At the rVV10 level, C12H6N2O2S2 (P2_1/c) (at a pressure of 2 GPa) (remark: doubtful: the cell isn't fully relaxed) shows a direction-averaged hole mass mh (harmonic mean) of 4.674 m_0.

At the SCAN+rVV10 level, C20H28Br2O4 (P2_1/c) (at a pressure of 2 GPa) shows a direction-averaged hole mass mh (harmonic mean) of 3.438 m_0.

According to TASK, Ga2Al4P3Sb3 (P-4m2) has a direction-averaged hole mass mh (harmonic mean) of 0.244 m_0.

At the mBEEF level, SrAu2GeS2Se2 (P21212) shows a direction-averaged hole mass mh (harmonic mean) of 0.718 m_0.

At the EV93 level, SrGe2Te3 (Immm) (remark: doubtful) shows a direction-averaged hole mass mh (harmonic mean) of 0.132 m_0.

According to r2SCAN, InGa3Al3As7 (R3m) (-2.25% biaxial strain in the (0001) plane, other dimensions held) has a direction-averaged hole mass mh (harmonic mean) of 0.270 m_0, an E(ε) − E(0) of 13.92 meV per atom and an avg. in-plane stress (+ = tension) of -4.417 GPa.

At the rev-vdW-DF2 level, TeBr (P-1) (fixed TeI cell) (remark: doubtful: it relaxed to a cell whose proportions differ from the given one's by over 8%) shows a direction-averaged hole mass mh (harmonic mean) of 2.107 m_0.

According to vdW-DF-cx, AgBC4N4 (P-43m) (at a pressure of 3 GPa) (remark: doubtful) has a direction-averaged hole mass mh (harmonic mean) of 3.229 m_0.